{"formula": "Ruddlesden-Popper Ba2ZrO4", "sg": "I4/mmm", "case": "C substituting for O (next to 2 Zr), 1 in 20", "xc": "vdW-DF-cx", "remark": "doubtful: differences from other cells or methods may come from unequal k-meshes, smearings or other settings", "largest spin moment on one atom [μB]": 1.108}